Simulation summary

1. rhombohedral CmBN2 (No. 167): r²SCAN mean Bader basin volume (Cm) 16.9 Å³, mean Bader basin volume (B) 2.0 Å³, mean Bader basin volume (N) 14.4 Å³
2. trigonal Cs2Sc2Sb2O7 (No. 164): r²SCAN mean Bader basin volume (Cs) 35.7 Å³, mean Bader basin volume (Sc) 10.5 Å³, mean Bader basin volume (Sb) 30.9 Å³, mean Bader basin volume (O) 19.7 Å³
3. hexagonal Hf3SiC2 (No. 194): r²SCAN permittivity at 633 nm (ε1) 0.70, permittivity at 633 nm (ε2) 22
4. cubic TaWMo2 (No. 225): r²SCAN shear modulus 119 GPa, Young's modulus 311 GPa, Poisson ratio 0.31, density 14.3 g/cm³, hydrostatic bulk modulus 270 GPa, universal anisotropy index 0.26
5. triclinic CH7N5O3 (No. 2): r²SCAN+rVV10 electrons per atom (filled shells, C 2p) 1.8, band centre from the valence band top (filled shells, C 2p) -6.06 eV, electrons per atom (filled shells, H 1s) 0.5, band centre from the valence band top (filled shells, H 1s) -7.26 eV, electrons per atom (filled shells, O 2p) 4.5, band centre from the valence band top (filled shells, O 2p) -2.96 eV
6. triclinic C6H9O9P3 (No. 2): HSE06 theoretical least direct gap 5.00 eV, theoretical band gap with spin-orbit coupling 4.98 eV
7. tetragonal MnCrN2 (No. 122): r²SCAN quadrupole coupling size (Cr) 5.49 MHz, highest NQR line (Cr) 2.75 MHz, field gradient Vzz (N) 0.34 ×10²¹ V/m², field gradient's asymmetry (N) 0.16, quadrupole coupling size (N) 0.169 MHz, highest NQR line (N) 0.134 MHz
8. tetragonal Y2CuAu3Ga4 (No. 115): r²SCAN absorption of a small sphere in water (400 to 700 nm) 21 μm²/μm³, absorption of a small sphere in water (700 to 1350 nm) 5.7 μm²/μm³
9. tetragonal ZrCoZn5 (No. 123): r²SCAN net magnetic moment 0.00 μB per atom
10. Rh8SnSb2 (Immm): r²SCAN (remark: metallic, and in good metals electrons carry most of the heat) bulk over shear modulus 2.68, longitudinal sound speed 5.15 km/s, transverse sound speed 2.57 km/s, mean sound speed 2.88 km/s, Debye temperature 340 K, minimum lattice thermal conductivity 0.90 W/(m K)
11. cubic Sr6In2NF (No. 225): r²SCAN+rVV10 quadrupole coupling size (In) 113 MHz, highest NQR line (In) 18.8 MHz, field gradient Vzz (N) -0.42 ×10²¹ V/m², field gradient's asymmetry (N) 0.00, quadrupole coupling size (N) 0.209 MHz, highest NQR line (N) 0.157 MHz
12. monoclinic Rb2CeSc2Se6 (No. 12): r²SCAN+rVV10 bulk modulus 34 GPa
13. YFe2BC (Cmcm): r²SCAN theoretical band gap 0.00 eV
14. orthorhombic BaLuCuSe3 (No. 63): r²SCAN+rVV10 volume 24.7 Å³ per atom
15. RaGa2Br8 (C2/m): r²SCAN+rVV10 electrons per atom (filled shells, Ga 4s) 0.9, band centre from the valence band top (filled shells, Ga 4s) -7.07 eV, electrons per atom (filled shells, Ga 4p) 1.6, electrons per atom (filled shells, Br 4p) 5.4, band centre from the valence band top (filled shells, Br 4p) -1.29 eV
16. hexagonal Nb4InC2As (No. 187): r²SCAN volume 15.1 Å³ per atom